Calculated properties

r2SCAN+rVV10 gives initially clean Al(111) after adsorption of 10.9 N atoms per nm² (surface area of 0.83 nm² per cell) (remark: a rebuilt layer, which a real surface needn't reach; from a provisional projection) a pre-modification mean ICOHP of the Al-Al back bonds that survive, at surface Al that becomes bonded to 1 added N of -1.79 eV and a mean ICOHP of remaining aluminum–aluminum back bonds after the modification at surface Al attached to 1 added N of -1.59 eV.